First-principles data

We ran r²SCAN on an O atom (bonded to 1 In, 1 Ga and 1 Zn; 2.60 Å from the defect) at an O vacancy holding two H (charge 0; as two H on metals; the missing O was bonded to 2 In and 1 Ga; nearest metals Ga at 1.7 Å, In at 2.0 Å, In at 2.4 Å, Ga at 3.3 Å and Zn at 3.8 Å) in underdense amorphous InGaZnO4 of density 4.75 g/cm³ (remark: such values missed their lab check; a learned potential made the glass) and found that its quadrupole coupling C_Q of ¹⁷O is 3.83 MHz and its field-gradient asymmetry η is 0.22.
When an O atom (bonded to 2 In and 1 Ga at 1.83 to 2.21 Å) in amorphous oxide with a metal composition of In:Ga:Zn = 4:1:1 (non-defective cell, melt-quench realization 1) is calculated with LAK on r2SCAN geometries (remark: such values missed their lab check; a learned potential made the glass), the quadrupole coupling C_Q of ¹⁷O is 4.62 MHz.
We ran r²SCAN on an O atom (bonded to 2 Ga and 2 Zn; 3.13 Å from the defect) at interstitial H (charge -1; as H on metal; nearest metals Ga at 1.5 Å, Zn at 2.2 Å, Zn at 2.3 Å, Zn at 2.9 Å and Zn at 3.4 Å) in non-crystalline Ga-Zn oxide of metal composition Ga:Zn = 1:2 (remark: such values missed their lab check; a learned potential made the glass; usually not the lowest form at this charge) and found that its quadrupole coupling C_Q of ¹⁷O is 2.65 MHz and its field-gradient asymmetry η is 0.59.
When an O atom (bonded to 4 Zn; 2.94 Å from the defect) at an O vacancy holding one H (charge -1; as H on metal; the missing O was bonded to 1 In and 3 Zn; nearest metals Zn at 1.8 Å, Zn at 2.2 Å, In at 2.3 Å, Zn at 2.5 Å and Zn at 3.1 Å) in non-crystalline In-Zn oxide of metal composition In:Zn = 1:5 is calculated with r²SCAN (remark: such values missed their lab check; a learned potential made the glass; it may ionize in a larger cell; metals trap two of the electrons, and in HSE06 such forms are almost never as stable as charge +1), the quadrupole coupling C_Q of ¹⁷O is -2.76 MHz and the field-gradient asymmetry η is 0.89.
When an O atom (neighbours Ga at 1.85 Å (which has 4 O), Ga at 1.88 Å (4 O), Zn at 1.93 Å (4 O); 2.44 Å from the defect) at interstitial H (charge -1; as H on metal; nearest metals In at 1.8 Å, Ga at 1.8 Å, In at 3.1 Å, Ga at 3.1 Å and In at 3.4 Å) in amorphous oxide with a metal composition of In:Ga:Zn = 3:1:1 is calculated with LAK on r2SCAN geometries (remark: such values missed their lab check; a learned potential made the glass; usually not the lowest form at this charge), the quadrupole coupling C_Q of ¹⁷O is 4.59 MHz and the field-gradient asymmetry η is 0.01.
When an O atom (bonded to 2 In and 2 Zn; 2.95 Å from the defect) at interstitial H (charge -1; as H on metal; nearest metals Zn at 1.7 Å, Zn at 1.7 Å, Ga at 2.6 Å, Zn at 2.7 Å and Ga at 3.0 Å) in amorphous oxide with a metal composition of In:Ga:Zn = 1:3:6 is calculated with HSE06 on r2SCAN geometries (remark: such values missed their lab check; a learned potential made the glass; usually not the lowest form at this charge), the quadrupole coupling C_Q of ¹⁷O is 2.73 MHz.
When an O atom (bonded to 1 In and 2 Ga; 3.22 Å from the defect) at an O vacancy (charge +2; the missing O was bonded to 2 In and 1 Ga; nearest metals In at 2.2 Å, In at 2.4 Å, Ga at 2.8 Å, Ga at 3.1 Å and Ga at 3.4 Å) in amorphous In-Ga oxide (In:Ga = 1:1) is calculated with r²SCAN (remark: such values missed their lab check; a learned potential made the glass; includes a lasting rearrangement of the glass), the quadrupole coupling C_Q of ¹⁷O is 4.54 MHz and the field-gradient asymmetry η is 0.20.
When an O atom (bonded to 2 In and 2 Zn at 1.92 to 2.34 Å) in amorphous oxide with a metal composition of In:Ga:Zn = 5:1:3 (non-defective cell, melt-quench realization 1) is calculated with LAK on r2SCAN geometries (remark: such values missed their lab check; a learned potential made the glass), the quadrupole coupling C_Q of ¹⁷O is -3.02 MHz.
When an O atom (bonded to 2 In and 1 Ga; 3.94 Å from the defect) at interstitial H (charge +1; as a hydroxyl; nearest metals Zn at 2.3 Å, In at 2.5 Å, Zn at 2.6 Å, In at 2.6 Å and In at 2.8 Å) in amorphous oxide with a metal composition of In:Ga:Zn = 2:2:1 is calculated with r²SCAN (remark: such values missed their lab check; a learned potential made the glass), the quadrupole coupling C_Q of ¹⁷O is 4.82 MHz and the field-gradient asymmetry η is 0.39.
When an O atom (bonded to 3 Ga at 1.87 to 2.00 Å) in amorphous-phase Ga2O3 (non-defective cell, melt-quench realization 1) is calculated with r2SCAN with semicore states (remark: such values missed their lab check; a learned potential made the glass), the quadrupole coupling C_Q of ¹⁷O is 4.50 MHz.
We ran r²SCAN on an O atom (bonded to 1 Ga and 3 Zn; 2.90 Å from the defect) at interstitial H (charge +1; as a hydroxyl; nearest metals Zn at 2.4 Å, In at 2.4 Å, Zn at 2.5 Å, Zn at 2.7 Å and Zn at 2.7 Å) in amorphous In-Ga-Zn oxide (In:Ga:Zn = 1:3:2) (remark: such values missed their lab check; a learned potential made the glass) and found that its quadrupole coupling C_Q of ¹⁷O is -3.08 MHz and its field-gradient asymmetry η is 0.31.
We ran LAK on r2SCAN geometries on an O atom (bonded to 1 In and 2 Ga; 3.79 Å from the defect) at an O vacancy (charge +2; the missing O was bonded to 3 Ga; nearest metals Ga at 2.5 Å, Ga at 2.7 Å, Ga at 3.3 Å, Zn at 3.3 Å and Zn at 3.4 Å) in amorphous oxide with a metal composition of In:Ga:Zn = 1:2:1 (remark: such values missed their lab check; a learned potential made the glass; includes a lasting rearrangement of the glass; the sign means little, as η is near 1) and found that its quadrupole coupling C_Q of ¹⁷O is 5.00 MHz.
When an O atom (bonded to 3 In; 3.73 Å from the defect) at an O vacancy (charge 0; the missing O was bonded to 3 In; nearest metals In at 1.7 Å, In at 2.1 Å, In at 2.3 Å, In at 3.3 Å and In at 4.0 Å) in amorphous-phase In2O3 is calculated with HSE06 on r2SCAN geometries (remark: such values missed their lab check; a learned potential made the glass; the structure isn't a minimum in HSE06; it may ionize in a larger cell), the quadrupole coupling C_Q of ¹⁷O is 4.71 MHz.
We ran HSE06 on r2SCAN geometries on an O atom (bonded to 1 In and 3 Zn at 1.93 to 2.09 Å) in non-crystalline In-Zn oxide of metal composition In:Zn = 1:3 (non-defective cell, melt-quench realization 1) (remark: such values missed their lab check; a learned potential made the glass) and found that its quadrupole coupling C_Q of ¹⁷O is -2.34 MHz.
We ran r²SCAN on an O atom (bonded to 1 In and 2 Ga; 3.41 Å from the defect) at an O vacancy (charge +2; the missing O was bonded to 1 In, 1 Ga and 2 Zn; nearest metals Zn at 1.9 Å, Ga at 2.0 Å, In at 2.0 Å, Zn at 2.7 Å and Zn at 3.7 Å) in amorphous In-Ga-Zn oxide (In:Ga:Zn = 2:1:1) (remark: such values missed their lab check; a learned potential made the glass; includes a lasting rearrangement of the glass) and found that its quadrupole coupling C_Q of ¹⁷O is 5.88 MHz and its field-gradient asymmetry η is 0.11.
We ran HSE06 on r2SCAN geometries on an O atom (neighbours Zn at 1.91 Å (which has 4 O), Zn at 1.94 Å (4 O), In at 2.01 Å (5 O); 3.25 Å from the defect) at an O vacancy (charge +2; the missing O was bonded to 1 In, 1 Ga and 1 Zn; nearest metals Zn at 2.2 Å, In at 2.2 Å, Ga at 2.3 Å, Zn at 3.3 Å and In at 3.4 Å) in amorphous oxide with a metal composition of In:Ga:Zn = 4:2:3 (remark: such values missed their lab check; a learned potential made the glass) and found that its quadrupole coupling C_Q of ¹⁷O is -4.27 MHz and its field-gradient asymmetry η is 0.79.